We ran r2SCAN meta-GGA on the (111) surface of B3 Co10 Ga1 (space group Fm$\bar{3}$m, No. 225) and found that its DFT-r2SCAN adsorption energy of atomic fluorine is -1.043 eV.
We ran HSE06 hybrid DFT on lithium magnesium orthosilicate (space group Pc, No. 7) and found that its computed band gap is 6.90 eV.
We ran r²SCANh on ordered MgSnSb$_{0.0625}$P$_{1.9375}$ (space group C2, No. 5) and found that its net magnetic moment μ is 0.00 Bohr magnetons per atom.
We ran r²SCAN+rVV10 on chalcopyrite copper gallium telluride and found that its degree of elongation of the equilibrium particle shape is 1.11, its equilibrium crystal shape (ECS) flatness is 1, its area fraction of the dominant facet family in the Wulff shape is 53 %, its area-weighted mean surface energy from the Wulff construction is 0.53 J/m^2, its formation energy of a 5 nm nanoparticle is -0.204 eV atom⁻¹ and its Wadell sphericity of the Wulff polyhedron is 0.92.
When H in an interstitial position in Al3 C1 Zr5 (space group P6$_{3}$/mcm, No. 193) is calculated with r2SCAN meta-GGA, the E$_{b}$ of one added H atom is 0.62 eV, the V(host + one H atom) − V(host) is 1.0 Å^3 and the change in total magnetic moment of the cell on adding one H atom is 0.00 μ_B.
When Ga7 Ni3 (space group Im$\bar{3}$m, No. 229) is calculated with r2SCAN meta-GGA, the enthalpy of formation is -0.30 eV atom⁻¹.
We ran BEEF-vdW, on RPBE's structures on the (10$\bar{1}$4) surface of Co3 Fe2 Ga1 (space group P$\bar{3}$m1, No. 164) and found that its BEEF-vdW hydrogen adsorption energy E$_{ads}$ is -0.53 eV, its BEEF-vdW chlorine adsorption energy E$_{ads}$ is -1.65 eV and its E$_{ads}$(H) − E$_{ads}$(Cl) (BEEF-vdW) is 1.12 eV.
We ran r²SCAN+U on NaLi23Mn4Cl32 (space group C2/m) and found that its computed band gap is 4.67 eV.
When Al10 Cd1 O16 (space group R3m, No. 160) is calculated with r2SCAN meta-GGA, the enthalpy of formation is -3.12 eV atom⁻¹.
Experimentally, Ge1 Te1 Th1 (tetragonal) has a density of 8.97 g/cm³ (powder, X-ray density). When Ge1 Te1 Th1 (space group I4/mmm, No. 139) is calculated with r2SCAN meta-GGA, the ρ is 8.72 g cm⁻³, the ΔE vs. competing phases is 10 meV/atom, the crystal binding energy relative to isolated atoms is 5.16 eV atom⁻¹ and the Fermi-level density of states is 0.20 per eV per atom.
We ran r²SCAN+DMFT at 600 K with a fixed double counting, paramagnetic on L21 Co$_{2}$TaGa (double counting: fixed, kelvin: 600) and found that its computed paramagnetic-phase band gap from dynamical mean-field theory is 0.0 eV.
When Cu5 Pd4 (space group Immm, No. 71) is calculated with r2SCAN meta-GGA, the average volume per atom is 13.1 Å3/atom.
When the (210) surface of Al1 Hf2 Si2 (space group P4/mbm, No. 127) is calculated with r2SCAN meta-GGA, the specific surface energy is 1.46 J/m^2.
We ran r2SCAN meta-GGA on Ge1 Nb1 Rh1 (space group Pnma, No. 62) and found that its net magnetic moment μ is 0.00 Bohr magnetons per atom.
When Ag3 Li1 Sr4 (space group Pmm2, No. 25) is calculated with r²SCAN+rVV10, the ρ is 4.39 g cm⁻³, the ΔE vs. competing phases is 10 meV/atom, the crystal binding energy relative to isolated atoms is 2.55 eV atom⁻¹ and the Fermi-level density of states is 0.62 per eV per atom.
We ran r2SCAN meta-GGA on Mn1 Sc1 Si2 (space group Pbam, No. 55) and found that its formation energy of the most stable exchange antisite pair is 1.99 eV.